Calculated properties

Calculations on the (110) facet of Ti-Ru-Zn compound Ti₅Ru₄Zn in P4/mmm (film 8.6 angstroms in thickness) with PET-OMat-S (machine-learned potential) yield a γ_surf of 2.22 J/m2.
Calculations on the (11-20) facet of Sr₂AuN (strontium gold nitride) in R-3m (film 7.6 angstroms in thickness) with rev-vdW-DF2 yield a γ_surf of 0.79 J/m2.
With AM05, we obtain for the (010) facet of La-Pd-In compound LaPd₈In₂ in P-1 (film 18.5 angstroms in thickness) (remark: doubtful: it includes the strain energy of another functional's geometry) a γ_surf of 1.45 J/m2.
Calculations on the (110) facet of Ti-Ta-Mo-Co compound TiTaMoCo in F-43m (film 8.7 angstroms in thickness) with EAM (force field) yield a γ_surf of 1.83 J/m2.
Calculations on CrB-type tantalum monoboride(100) (film 8.2 angstroms in thickness) with r2SCAN meta-GGA yield a γ_surf of 4.34 J/m2.
Calculations on NiAs-type barium monoxide(11-20) in P6₃/mmc (film 7.5 angstroms in thickness) with HSEsol (remark: doubtful: it includes the strain energy of another functional's geometry) yield a γ_surf of 0.53 J/m2.
With MS-PBEl, we obtain for the (100) facet of Rb₂AgAuH₆ (rubidium silver gold hydride) in I4/mmm (film 5.8 angstroms in thickness) (remark: doubtful: it includes the strain energy of another functional's geometry) a γ_surf of 0.10 J/m2.
With PET-OMat-S (machine-learned potential), we obtain for the (010) surface of WAs2 in Cmc21 (11.7 Å film) a γ_surf of 0.87 J/m2.